DFT results

Within PET-MAD-S 1.6 (machine-learned potential), NbMoCN [P3m1, no. 156] (+1% axial strain in the [0001] direction) is found to have a volume of 10.6 Å³/atom. BaSrTi2O6 [Fm-3m] (at 7.5 GPa) was studied in GGA-PBE, where its volume equals 12.1 Å³/atom. Within GGA-PBEsol, Fe3PtB4 [Imm2] is found to have a volume of 8.5 Å³/atom. zinc-blende SiGe was studied in PBE+SOC, where its volume equals 22.1 Å³/atom. Within GGA-PBEsol, PtGe [Pnma, no. 62] (at the lattice parameters of NiGe) is found to have a density of states within about 0.2 eV of the Fermi level of 0.196 states/eV per atom. ZnLiAl [P4mm, no. 99] was studied in GGA-PBEsol, where its formation energy equals 0.01 eV/atom. Within PET-OMat-S+D3(BJ) (machine-learned potential), SnSSe [P3m1, no. 156] (P3m1 ordered phase, 10% dissimilar pairs) is found to have a formation energy of -0.45 eV/atom. Ge4S2SeTe [C2/m] was studied in MACE-MPA-0 (machine-learned potential), where its volume equals 22.4 Å³/atom. Within GGA-PBE, RuCoNiSi6 [P3m1] (+3% biaxial strain in the (0001) plane) is found to have a density of states within about 0.2 eV of the Fermi level of 0.388 states/eV per atom. Within GGA-PBE, Ba3Zr2S4Te3 [I4mm] (at 6 GPa) is found to have a change in volume of -11.44 %. Within PET-OMat-S (machine-learned potential), CsLiSnN2 [P-4m2] (+1% biaxial strain in the (001) plane) is found to have an energy relative to the unstrained cell of 1.476 meV/atom and a mean in-plane stress, positive in tension of 1.166 GPa. A 2D slab of InGaS2 was studied in MS2 (remark: doubtful), where its ionization energy equals 6.74 eV. CaGa2As2 [R-3m, no. 166] (+2% axial strain in the [11-20] direction) was studied in r²SCAN, where its volume equals 23.3 Å³/atom. Within GGA-PBEsol, rock-salt AlN is found to have a shear modulus (Hill average) of 227.6 GPa, a Young's modulus (Hill average) of 530.8 GPa, an elastic constant C11 of 458.9 GPa, an elastic constant C12 of 167.8 GPa and an elastic constant C44 of 307.2 GPa. In experiments on AlN (P63mc), the shear modulus is 127 GPa (ceramic) and the Young's modulus is 320 GPa (ceramic). Within GGA-PBEsol, Ga2AlPAs2 [P3m1] (+0.75% biaxial strain in the (11-20) plane) is found to have a computed smallest direct gap of 0.892 eV. Within GGA-PBE, Tl2InGaSe4 [I-42m, no. 121] (uniaxial ε_[001] = +4.5%, ε_⊥ = 0) is found to have a computed band gap of 0.88 eV. WS3 [P4/nmm, no. 129] was studied in GGA-PBEsol, where its density equals 4.013 g/cm³, its mean distance to the nearest neighbour equals 2.210 Å, its lattice constant a equals 6.294 Å, its lattice constant c equals 5.850 Å and its shortest distance from W to another atom equals 2.117 Å. Within PET-MAD-S 1.6 (machine-learned potential), Zn5SSe2Te2 [R3m] is found to have an elastic constant C44 of 25.02 GPa. Ru3Co4Ni [Amm2, no. 38] was studied in PW91, where its density of states within about 0.2 eV of the Fermi level equals 1.176 states/eV per atom, its spin polarisation near the Fermi level equals -3.36 % and its largest spin moment on one atom equals 1.459 μB. Within GGA-PBE, Hf2S3O [P21] (-1.2% biaxial strain in the (001) plane) is found to have a mean electron effective mass of 0.87 m_e. Within PET-MAD-S 1.6 (machine-learned potential), MgGeN2 [P3m1, no. 156] is found to have a formation energy of -0.54 eV/atom. Within PET-OMAD-S (machine-learned potential), MgPbC2N4 [C2/m] is found to have a volume of 13.7 Å³/atom. Within GGA-PBEsol, MnFePtNi9 [P3m1, no. 156] (-1.6% (0001) biaxial strain) is found to have a lattice constant a of 4.924 Å, a lattice constant c of 6.190 Å, a density of 10.65 g/cm³, a mean distance to the nearest neighbour of 2.448 Å, a shortest distance from Ni to its first shell of neighbours of 2.437 Å and a longest distance from Ni to its first shell of neighbours of 2.548 Å. ZrNbO4 [P-4m2, no. 115] (-0.75% (001) biaxial strain) was studied in r²SCAN (remark: doubtful: the average over energy may be far from the value at the Fermi level itself, and can even change the other way), where its density of states within about 0.2 eV of the Fermi level equals 0.649 states/eV per atom. Within r²SCAN, Pb2ZrTaO6 [P4/mmm] is found to have a density of states within about 0.2 eV of the Fermi level of 0.320 states/eV per atom. Mo3ReS8 [P-6m2, no. 187] was studied in GGA-PBE, where its net magnetic moment equals 0.03 μB/atom. B2 NiAl [Pm-3m] was studied in LAK, where its computed band gap equals 0.00 eV. When it is measured, the band gap is 0 eV (CsCl structure, metallic, no gap). Within rev-vdW-DF2, TaSi2C3 [Imm2, no. 44] is found to have a lattice constant a of 2.786 Å, a lattice constant b of 3.088 Å, a lattice constant c of 16.13 Å, a density of 6.536 g/cm³, a mean distance to the nearest neighbour of 1.822 Å and a shortest distance from C to its first shell of neighbours of 1.632 Å. Within r2SCAN+rVV10, ZrTe2 [P-3m1, no. 164] (+2.25% (0001) biaxial strain) is found to have a volume of 31.9 Å³/atom. AgCd2CCl [Imma, no. 74] (ordered Ima2 structure) was studied in GGA-PBE, where its mean electron effective mass equals 0.24 m_e. Within GGA-PBEsol, LiIr [P-6m2] is found to have a density of states within about 0.2 eV of the Fermi level of 0.635 states/eV per atom. A sheet of Mo2SeTe3 (+1% uniaxial strain along a shortest lattice vector, other dimensions held) was studied in WC (remark: doubtful), where its ionization energy equals 5.15 eV.